Ge4Sn4S2Te5Se (No. 10) by PET-OMat-S (machine-learned potential) (remark: without LO-TO splitting) => highest phonon wavenumber at q = 0 (without LO–TO splitting) 192 cm^-1
MgHg4S5 (No. 156) by PBEsol => volume 24.9 A^3/atom
C6H4ClNO (P21), at 1 GPa by r2SCAN+D3(BJ) (remark: doubtful) => relative volume change -9.953 %
Zr2Ta3Cr (No. 166) by WC => DOS near E_F (about ±0.2 eV) 1.535 states/eV per atom
Cd3Zn3S2Se4 (No. 156) by Stillinger-Weber (force field) => bulk modulus B_0 66 GPa
CdMoF6 (No. 148), -0.8% biaxial strain in the (0001) plane by HSE06 (remark: doubtful: it relaxed to a cell whose proportions differ from the given one's by over 8%) => calculated energy band gap 2.32 eV
Pd4Mg3Al (No. 229) by TPSS => volume 15.4 A^3/atom
YPt3Ge (No. 99) by r2SCAN => lattice parameter along the a axis 4.036 Å, c-axis length 5.718 Å, crystal density 13.31 g/cm^3, ⟨d_NN⟩ 2.508 Å
cubic cesium lead chloride by GW (G0W0 from LDA) => calculated direct band gap 3.398 eV
CaTiCl5 (No. 15) by r2SCAN (remark: doubtful) => direction-averaged hole mass m_h (harmonic mean) 4.585 m0
Cu2ZnGeS2Se2 (No. 42) by HSE06 (remark: doubtful: it includes the strain energy of another functional's geometry) => formation energy per atom -0.52 eV per atom
Mn2NiMoO6 (No. 146) by optB88-vdW (remark: doubtful) => volume 10.3 A^3/atom
AgCdCO3H (No. 187) by SevenNet-0+D3(BJ) (machine-learned potential) => volume 12.6 A^3/atom
Rb2ZnHgF6 (No. 225) by WC (remark: doubtful) => direction-averaged hole mass m_h (harmonic mean) 0.939 m0
tantalum pentoxide (No. 12), -1.2% uniaxial strain along [100] by SevenNet-l3i5 (machine-learned potential) (remark: doubtful: it relaxed to a cell whose proportions differ from the given one's by over 8%) => E_strain 0.269 meV atom⁻¹, uniaxial stress σ (positive in tension) -0.381 GPa
Cr2Ir (No. 63), -1.5% biaxial strain in the (001) plane by r2SCAN => E_strain 6.323 meV atom⁻¹, mean in-plane stress σ_∥ (positive = tensile) -5.236 GPa